| crystal | system | method | remark | result |
|---|---|---|---|---|
| clean GaAs(110) | surface As atom (bonded to 3 Ga, and to In of the adsorbate; 0.2 Å below the adsorbate-free surface's top heavy atom) beside reacted InMe3 (split into C2H6In (on As) and CH3 (on Ga)), coverage 0.74 per nm² | r2SCAN ΔSCF on r2SCAN+rVV10 geometries | its lab check passed, but had no case like this; its calibration, in a metal, may not carry over; other products may be lower | As 3d5/2 BE (vs. E_vac of the adsorbate-free surface, one-point calibration to experiment) 45.78 eV |
| gaseous triethoxyarsine (As(OEt)3) | As atom (bonded to 3 O), isolated molecule | RPBE ΔSCF on r2SCAN+rVV10 geometries | its lab check passed, but lacked some of these elements; its calibration, in a metal, may not carry over | As 3d5/2 core ionization energy (vacuum-level reference, calibrated using one measured peak) 49.29 eV |